{"formula": "4H-SiC", "sg": "P63mc", "case": "C on Si's site next to interstitial H, 4H polytype, charge 0, spin 1/2, on the hexagonal site of Si, about Cs symmetry, nucleus: Si with 4 C at 1.88 to 1.94 Å, 3.05 Å from the atom with the most spin, mean of 2 alike", "xc": "PBEsol on HSE06 geometries", "spin density integrated over the atom's Voronoi cell [electrons]": 0.016}
{"formula": "diamond cubic Si", "sg": "Fd-3m", "case": "Te–vacancy pair (Te_Si–V_Si), charge +1, spin 1/2, about Cs symmetry, nucleus: Si with 3 Si at 2.35 to 2.48 Å, 3.7 Å from the atom with the most spin, mean of 2 alike", "xc": "DD-PBE0 on HSE06 geometries", "spin density integrated over the atom's Voronoi cell [electrons]": 0.028}
{"formula": "bixbyite In2O3", "sg": "Ia-3", "case": "Ge–N defect pair (Ge_In–N_O), charge +1, spin 1/2, on the In site with 6 O at a mean 2.18 Å, about C1 symmetry, nucleus: In with 6 O at 2.12 to 2.29 Å, 4.06 Å from the atom with the most spin", "xc": "DD-PBE0 on HSE06 geometries", "remark": "this charge is never the stable one", "spin density integrated over the atom's Voronoi cell [electrons]": -0.001}
{"formula": "monoclinic HfO2", "sg": "P21/c", "case": "H–N defect pair (H_i–N_i), charge -1, spin 1/2, about C1 symmetry, nucleus: Hf with 7 O at 2.12 to 2.30 Å, 1 N at 2.21 Å and 1 H at 2.45 Å, 2.21 Å from the atom with the most spin", "xc": "PBEsol on HSE06 geometries", "remark": "this charge is never the stable one", "spin density integrated over the atom's Voronoi cell [electrons]": -0.007}
{"formula": "β-N4Si3", "case": "substitutional Au impurity at the Si site, charge -2, spin 1/2, about C1 symmetry, nucleus: Si with 4 N at 1.67 to 1.75 Å, 3.14 Å from the atom with the most spin", "xc": "HSE06", "spin density integrated over the atom's Voronoi cell [electrons]": 0.012, "net p-electron spin within the atom's projector augmented-wave sphere [electrons]": 0.002, "d contribution to the site's PAW-sphere spin magnetisation [electrons]": 0.006}
{"formula": "sinoite (N2OSi2)", "case": "substitutional P impurity at the Si site, charge 0, spin 1/2, about C1 symmetry, nucleus: Si with 1 O at 1.62 Å and 3 N at 1.71 to 1.73 Å, 3.02 Å from the atom with the most spin", "xc": "r2SCAN on HSE06 geometries", "remark": "this charge is never the stable one", "spin density integrated over the atom's Voronoi cell [electrons]": 0.013}
{"formula": "α-quartz O2Si", "sg": "P3221", "case": "As–P defect pair (As_Si–P_Si), charge -1, spin 1/2, about C1 symmetry, nucleus: P with 4 O at 1.45 to 1.57 Å, part of the defect, 3.87 Å from the atom with the most spin", "xc": "PBEsol on HSE06 geometries", "remark": "this charge is never the stable one", "spin density integrated over the atom's Voronoi cell [electrons]": 0.006}
{"formula": "anatase O2Ti", "case": "substitutional Cu impurity at the Ti site, charge 0, spin 3/2, about C2v symmetry, nucleus: Ti with 6 O at 1.81 to 2.10 Å, 3.15 Å from the atom with the most spin, mean of 2 alike", "xc": "r2SCAN on HSE06 geometries", "remark": "a lower, rearranged state exists", "spin density integrated over the atom's Voronoi cell [electrons]": -0.024}
{"formula": "rutile O2Sn", "case": "Sn vacancy, charge -2, spin 1, about Ci symmetry, nucleus: Sn with 6 O at 2.06 to 2.08 Å, 3.57 Å from the atom with the most spin, mean of 2 alike", "xc": "HSE06", "remark": "this charge is never the stable one", "spin density integrated over the atom's Voronoi cell [electrons]": -0.001, "spin-up minus spin-down s occupation in the atom's PAW sphere [electrons]": -0.001, "net p-electron spin within the atom's projector augmented-wave sphere [electrons]": -0.001}